{"compound": "silicon carbodiimide nitride (Si₂CN₄)", "space_group": "Aea2", "system": "Clᵢ", "method": "DD-RSH-CAM", "distance between Cl and its nearest neighbor N in the +1 charge state [angstrom]": 1.74, "distance between Cl and its nearest neighbor N in the 0 charge state [angstrom]": 2.40, "distance between Cl and its nearest neighbor C in the -1 charge state [angstrom]": 1.89}
{"compound": "indium aluminum nitride (InAl₇N₈)", "space_group": "Cm", "system": "Clᵢ, ordered alloy", "method": "r²SCAN", "distance between Cl and its nearest neighbor N in the +1 charge state [angstrom]": 1.71, "distance between Cl and its nearest neighbor N in the 0 charge state [angstrom]": 2.08, "distance between Cl and its nearest neighbor Al in the -1 charge state [angstrom]": 2.07}